With HSE06, we obtain for CoSbAs in No. 14 a computed band gap of 0.10 eV.
Calculations on SrCo2BeSi in No. 107 with r2SCAN yield a computed band gap of 0.00 eV.
Calculations on (C2HN3Cl2)(Cl2) in No. 2 with r2SCAN+D4 yield a lowest optical vibration at Γ of 33 cm⁻¹ and a highest vibration at Γ, without the longitudinal shift of 3503 cm⁻¹.
With r2SCAN+U, we obtain for MnBr2 in No. 2 a net moment of 0.56 μB per atom.
Calculations on PdBi in No. 166 with PBE yield an energy of formation of -0.11 eV per atom.
Calculations on K2BaO2 in No. 122 with HSE06 yield an energy of formation of -1.57 eV per atom.
With DD-RSH-CAM with spin-orbit coupling, we obtain for La3SbTe3 in No. 161 a computed band gap of 0.77 eV.
With r2SCAN+U, we obtain for szomolnokite (FeSO4·H2O) a density of 3.07 g/cm³ and an energy above competing phases of -25 meV/atom. When FeSO4·H2O (C2/c) is measured, the density is 3.08 g/cm³ (szomolnokite, X-ray density from cell).
With PBE, we obtain for Rb3AuSe2 in No. 167 a density of 4.16 g/cm³, an energy above competing phases of -64 meV/atom and a cohesive energy of 2.74 eV/atom.
With r2SCAN, we obtain for BaHg2Sb2 in P-3m1 an energy of formation of -0.51 eV per atom.
With PBE, we obtain for Yb3S2F4 in No. 139 a bulk modulus of 86 GPa.
Calculations on spinel ZnGa2O4 in Fd-3m with an optimally tuned hybrid (PBE-based, with a spin-orbit correction) yield a computed excess of the least direct gap over the band gap, by the optimally tuned hybrid of 0.20 eV.